compound	symmetry	case	theory	result	experiment
Mg3N2	R3m	-	r²SCAN	density 2.67 g/cm³; cohesive energy 3.76 eV/atom	Mg3N2 (Ia-3): density 2.71 g/cm³ (specific gravity), cohesive energy 439.58 kcal/mol, or 3.8124 eV per atom (0 K)
Rb2UWSb2O12	C2/m	-	r²SCAN	shear modulus 73 GPa; Young's modulus 177 GPa	-
Li3Hf5Co3Ni2Ge5	C2	-	HSE06	calculated band gap 1.34 eV	-
Be5Sb2SiTe4	P-4m2	-	HSEsol	volume 22.6 Å³ per atom	-
MgZr2Ge2B2O12	R-3	temperature: 300	Boltzmann equation in PET-OMAD, on a structure that the potential relaxed and DFT didn't	share of the lattice thermal conductivity that is tunnelling between modes at 300 K by the Boltzmann equation in a learned potential 5.94 %; share of the heat-carrying phonons' scattering that is by four-phonon collisions at 300 K by the Boltzmann equation in a learned potential 3.1 %; free path beyond which half of the heat is carried at 300 K by the Boltzmann equation in a learned potential 28.6 nm; lattice thermal conductivity along a at 300 K by the Boltzmann equation in a learned potential 9.03 W/(m K); lattice thermal conductivity along b at 300 K by the Boltzmann equation in a learned potential 9.03 W/(m K); lattice thermal conductivity along c at 300 K by the Boltzmann equation in a learned potential 4.10 W/(m K)	-
HfO2	Pmn21	temperature: 300, grain: 20	r²SCAN	lattice thermal conductivity in its best direction at 300 K by the Boltzmann equation in r2SCAN 14.68 W/(m K); mean lattice thermal conductivity with one isotope of each element at 300 K by the Boltzmann equation in r2SCAN 13.18 W/(m K); share of the heat-carrying phonons' scattering that is by four-phonon collisions at 300 K by the Boltzmann equation in r2SCAN 4.0 %; free path beyond which half of the heat is carried at 300 K by the Boltzmann equation in r2SCAN 51.0 nm; lattice thermal conductivity along a at 300 K by the Boltzmann equation in r2SCAN 14.68 W/(m K); lattice thermal conductivity along b at 300 K by the Boltzmann equation in r2SCAN 10.29 W/(m K)	HfO2 (monoclinic, P21/c): thermal conductivity 1.67 W/(m K) (311 K)
V7SbO20	P1	-	r2SCAN+rVV10	static permittivity 47.2	-
LaZnPO	R-3m	-	HSE06	calculated least direct gap 1.99 eV; density 5.64 g/cm³; energy above competing phases -106 meV/atom	LaZnPO (P4/nmm): band gap 1.5 eV (approximate)